Q: What does RPBE//rev-vdW-DF2 give for the process Hf(NH)Br3(a) → Hf(HBr)NBr2(a) at the Hf/N-terminated HfN(100) surface (remark: the top lies below the separated reactants or products)?
A: The energy barrier for the surface reaction from the adsorbed initial state is 2.96 eV.

Q: What does r²SCAN+rVV10//rev-vdW-DF2 give for the transfer of one hydrogen atom from Ni(CH2CHCH2)2* to the surface, leaving Ni(CH2CHCH2)(CH2CHCH)*, on NiSi(111) (Ni/Si-terminated, 2.6 preadsorbed N(CH3)2/nm²) (in-plane cell area 1.16 nm²) (remark: the same calculation in rev-vdW-DF2 missed its lab check on clean surfaces' barriers; the layer rearranges into a higher form than its reference, and a lower one may exist)?
A: The energy barrier for the surface reaction from the adsorbed initial state is 0.72 eV.

Task: estimate the optB88-vdW//rev-vdW-DF2 result for the reaction Ru(CH2CHCHCH2)(PhEt)* → Ru(CH2CHCHCH)(PhEt)* + H* on Ru(0001) precovered with 1.3 PhEt per nm² (1.59 nm² cell, PhEt: ethylbenzene) (remark: the same calculation in rev-vdW-DF2 missed its lab check on clean surfaces' barriers; an adsorbate's ring lies on the surface, and has nearly left its metal).
Answer: energy barrier for the surface reaction from the adsorbed initial state 0.53 eV

Task: estimate the r²SCAN+rVV10//rev-vdW-DF2 result for the reaction OCHC(C)CHO* → CHC(C)CHO* + O* on Ir(100) (remark: the same calculation in rev-vdW-DF2 missed its lab check).
Answer: energy barrier for the surface reaction from the adsorbed initial state 1.56 eV

Task: estimate the optB88-vdW//rev-vdW-DF2 result for the surface step acac* → CH3CCHC(CH3)O* + O* on the Al-terminated NiAl(100) surface (acac: acetylacetonate) (remark: the same calculation in rev-vdW-DF2 missed its lab check).
Answer: energy barrier for the surface reaction from the adsorbed initial state 0.19 eV

Q: What does rev-vdW-DF2 give for H2_ads → 2 H_ads on Mo(321) (N(CH3)2 precoverage = 3.6 nm⁻²) (in-plane cell area 1.11 nm²) (remark: this method missed its lab check on clean surfaces' barriers; an adsorbed state may be short-lived; it may split as it lands)?
A: The energy barrier for the surface reaction from the adsorbed initial state is 0.03 eV.

Q: What does r²SCAN+rVV10//rev-vdW-DF2 give for the reaction N2O* → NO* + N* on Rh(111) precovered with 1.3 hfac per nm² (1.57 nm² cell, hfac: hexafluoroacetylacetonate) (remark: the same calculation in rev-vdW-DF2 missed its lab check on clean surfaces' barriers; the slab's lower magnetic state isn't used)?
A: The energy barrier for the surface reaction from the adsorbed initial state is 0.16 eV, the E_a,rev (from separately adsorbed products) is 2.22 eV and the E_TS relative to the gas-phase reactant is -0.52 eV.

Q: What does rev-vdW-DF2 give for Co(CH2CHCH2)(CO)3(a) → Co(CO)3(a) + CH2CHCH2(a) on Si-terminated CoSi2(111) with 2.7 adsorbed N(CH3)2 per nm² (in-plane cell area 1.49 nm²) (remark: this method missed its lab check on clean surfaces' barriers; the path may rise further; a lower path may have been missed; only an estimate, as no saddle converged)?
A: The energy barrier for the surface reaction from the adsorbed initial state is 1.00 eV and the E_TS relative to the gas-phase reactant is 0.30 eV.

Q: What does RPBE//rev-vdW-DF2 give for the reaction ZrCpCl3* → ZrCpCl2* + Cl* on Si-terminated ZrSi2(021) (axes c < a < b) (remark: the barrier may be too low, as DFT didn't follow the whole path; the reactant is unbound in this method, so this means little)?
A: The energy barrier for the surface reaction from the adsorbed initial state is 0.16 eV.

Task: estimate the RPBE//rev-vdW-DF2 result for the reaction Al(CH3)2Cl* → Al(CH3)2* + Cl* on Al/Sc-terminated Al3Sc(111) precovered with 2.5 (MeCp) per nm² (in-plane cell area 2.03 nm²) (remark: the surface itself rearranges; the layer rearranges into a higher form than its reference, and a lower one may exist; may include a further rebuilding of the surface; the reactant is unbound in this method, so this means little).
Answer: energy barrier for the surface reaction from the adsorbed initial state 0.33 eV

Q: What does rev-vdW-DF2 give for the decomposition of surface-bound CHC(O)CHC(O)O to surface-bound CC(O)CHC(O)O and hydrogen adatom on Pt(111) (remark: this method missed its lab check)?
A: The energy barrier for the surface reaction from the adsorbed initial state is 0.90 eV.

Q: What does r²SCAN+rVV10//rev-vdW-DF2 give for the reaction MoOCl4* → MoCl4* + O* on Mo/Si-terminated tetragonal MoSi2(110) (remark: the same calculation in rev-vdW-DF2 missed its lab check; it probably has a faster way to split)?
A: The energy barrier for the surface reaction from the adsorbed initial state is 0.55 eV and the E_TS relative to the gas-phase reactant is -4.62 eV.